Q: What does HSE06 band edges on the r²SCAN+rVV10 line-up give for (001)-oriented polar orthorhombic Hf0.5Zr0.5O2 (space group Pca2_1) between short-circuited (110)-oriented molybdenum electrodes (8 cation planes thick, ordered alloy, bcc Mo strained to fit the film, abrupt single-domain model, polarization counted from cubic fluorite, with 1/2 O removed for each outermost cation at its top interface, polarized away from the top interface) (remark: this method missed its lab check)?
A: The conduction-band offset from the electrode Fermi level (P away from the interface) is 1.90 eV, the φ_Bn at the interface where P points from the film into the electrode is 1.87 eV, the hole Schottky barrier height with polarization pointing away from the interface is 3.87 eV and the hole Schottky barrier height with polarization pointing toward the interface is 3.90 eV.

Task: estimate the PBEsol in Quantum ESPRESSO on r²SCAN+rVV10 geometries result for a shorted capacitor of polar (Pca21) HfO2 (001) between Ni-ended NiSi2(001) electrodes (8 cation planes thick, fluorite-type NiSi2 strained to fit the film, abrupt single-domain model, polarization counted from cubic fluorite) (remark: the same calculation in HSE06 missed its lab check; the electrode is strained by up to 6.7%).
Answer: conduction-band offset from the electrode Fermi level (P away from the interface) 2.53 eV, φ_Bn at the interface where P points from the film into the electrode 2.68 eV, hole Schottky barrier height with polarization pointing away from the interface 1.90 eV and hole Schottky barrier height with polarization pointing toward the interface 1.74 eV

Q: What does RPBE on r²SCAN+rVV10 geometries give for a T-phase (P4mm) BaTiO3 (001) layer between two grounded Cr (001) contacts (16 cation planes thick, ending in TiO2 below and BaO above, bcc Cr strained to fit the film, single domain, polarized away from the top interface) (remark: the same calculation in HSE06 missed its lab check; an interface reacted; carriers spilled into the film in r2SCAN+rVV10, so barriers and fields reflect a pinned band edge, not the interface)?
A: The conduction-band offset from the electrode Fermi level (P away from the interface) is -0.45 eV, the φ_Bn at the interface where P points from the film into the electrode is -0.01 eV, the hole Schottky barrier height with polarization pointing away from the interface is 2.36 eV and the hole Schottky barrier height with polarization pointing toward the interface is 1.92 eV.

Task: estimate the LDA on r²SCAN+rVV10 geometries result for a T-phase (P4mm) BaTiO3 (001) layer between two grounded Pt (001) contacts (17-cation-layer film, BaO termination, biaxial epitaxial strain of -1%, fcc-Pt strained to the film lattice, abrupt monodomain model) (remark: the same calculation in HSE06 missed its lab check).
Answer: conduction-band offset from the electrode Fermi level (P away from the interface) 0.32 eV, φ_Bn at the interface where P points from the film into the electrode 0.69 eV, hole Schottky barrier height with polarization pointing away from the interface 1.49 eV and hole Schottky barrier height with polarization pointing toward the interface 1.11 eV

Task: estimate the r²SCAN+rVV10 result for a HfO2(001) thin-film capacitor (polar Pca2_1 phase) with TaN(001) electrodes at zero bias (short circuit) (8-cation-layer film, NaCl-type TaN coherently strained to it, single domain, atomically abrupt interfaces, cubic fluorite as the polarization reference) (remark: the same calculation in HSE06 missed its lab check; the electrode is strained by up to 6.4%; an electrode reconstructed).
Answer: conduction-band offset from the electrode Fermi level (P away from the interface) 1.80 eV, φ_Bn at the interface where P points from the film into the electrode 1.05 eV, hole Schottky barrier height with polarization pointing away from the interface 3.14 eV and hole Schottky barrier height with polarization pointing toward the interface 3.88 eV

Q: What does PBEsol with a finer k-mesh on r²SCAN+rVV10 geometries give for a slab of Pca2_1 ZrO2(111) in contact on both sides with the (111) surface of short-circuited molybdenum electrodes (6 cation layers thick, bcc Mo strained to match the film, single domain with abrupt interfaces, polarization relative to cubic fluorite) (remark: the same calculation in HSE06 missed its lab check; the electrode is strained by up to 6.8%)?
A: The conduction-band offset from the electrode Fermi level (P away from the interface) is 0.62 eV, the φ_Bn at the interface where P points from the film into the electrode is 0.89 eV, the hole Schottky barrier height with polarization pointing away from the interface is 3.22 eV and the hole Schottky barrier height with polarization pointing toward the interface is 2.95 eV.

Task: estimate the LDA on r²SCAN+rVV10 geometries result for a (001)-oriented ferroelectric PbTiO3 film (P4mm) sandwiched between short-circuited TiN(001) electrodes (16 cation planes thick, ending in TiO2 below and PbO above, rock-salt TiN strained to fit the film, abrupt single-domain model, polarized toward the top interface) (remark: the same calculation in HSE06 missed its lab check; the electrode is strained by up to 8.1%; sensitive to the k-mesh; carriers spilled into the film in r2SCAN+rVV10, so barriers and fields reflect a pinned band edge, not the interface).
Answer: conduction-band offset from the electrode Fermi level (P away from the interface) -0.06 eV, φ_Bn at the interface where P points from the film into the electrode -0.25 eV, hole Schottky barrier height with polarization pointing away from the interface 1.68 eV and hole Schottky barrier height with polarization pointing toward the interface 1.87 eV

Task: estimate the r²SCAN+rVV10 result for a shorted capacitor of tetragonal (P4mm) BaTiO3 (001) between Ag(001) electrodes (16 cation planes thick, ending in TiO2 below and BaO above, fcc Ag strained to fit the film, abrupt single-domain model, polarized toward the top interface, reached by spontaneous reversal from the opposite polarity) (remark: the same calculation in HSE06 missed its lab check; carriers spilled into the film in r2SCAN+rVV10, so barriers and fields reflect a pinned band edge, not the interface).
Answer: conduction-band offset from the electrode Fermi level (P away from the interface) -0.10 eV, φ_Bn at the interface where P points from the film into the electrode -0.08 eV, hole Schottky barrier height with polarization pointing away from the interface 2.33 eV and hole Schottky barrier height with polarization pointing toward the interface 2.30 eV